DFT results

amorphous Ga-Zn oxide (Ga:Zn = 5:1), O atom (bonded to 2 Ga and 2 Zn at 1.87 to 2.22 Å), defect-free, quenched sample 5 by r2SCAN meta-GGA (remark: such values missed their lab check; a learned potential made the glass; the sign means little, as η is near 1) => quadrupole coupling C_Q of ¹⁷O -3.33 MHz, field-gradient asymmetry η 0.99
InP [F-43m], Be on In's site at the In core of the Lomer edge dislocation, Burgers vector 1/2⟨110⟩, line along ⟨110⟩, glide plane (001), core structure: 5/7 ring, one defect per 16.7 Å of line by r2SCAN meta-GGA (remark: this method missed its lab check in Si; includes the potential of a charged line, which depends on the cell; the crystal between the cell's cores is strongly sheared) => binding energy to the dislocation (positive if they attract, Fermi level at mid-gap, charge +1 at the core and -1 in the bulk) 0.61 eV, binding energy to the dislocation (positive if they attract, charge -1) 0.11 eV
aqueous equilibrium [Mn(H2O)6]²⁺ + C10H12N2O8⁴⁻ ⇌ [Mn(C10H12N2O8)(H2O)]²⁻ + 5 H2O, ligand, in any protonation state: ethylenediaminetetraacetate by r2SCAN-D4/SMD//B3LYP-D4 with no outer waters (remark: the same calculation in ωB97M-V/SMD missed its lab check; the method's mean absolute error on like measurements is 10.1 log units) => log10 of the binding constant at 25 °C 40.4
earliest intermediate in the hydrolysis under H3O⁺ acid of the Si-O bond joining SiF3 to OSiH3 (a SiO2 cluster model) in water, 6 further explicit waters, etchant at 1 mol/L, associative path; at this point: adduct by ωB97M-V/SMD//B3LYP-D4 => Si-O Wiberg bond order (bond to the leaving group) 0.68, intrinsic atomic orbital charge on the central Si 2.03 e, intrinsic atomic orbital charge on the leaving O -1.01 e